{"formula": "orthorhombic YAl", "sg": "Pbcm, No. 57", "xc": "r²SCAN", "interband imaginary permittivity ε″ at 3 eV": 12, "interband imaginary permittivity ε″ at 5 eV": 7.8}
{"formula": "10H-zinc sulfide", "xc": "GW (G0W0@r²SCAN)", "theoretical Eg^dir [eV]": 3.68, "quasiparticle residue at the top of the valence band": 0.78, "quasiparticle residue at the bottom of the conduction band": 0.82, "theoretical band-gap energy (incl. SOC) [eV]": 3.66, "theoretical minimum direct band gap with spin-orbit coupling [eV]": 3.66, "lab value": "ZnS (β, F-43m): band gap 3.54 eV (300 K); ZnS (β, zincblende, F-43m): band gap 3.84 eV"}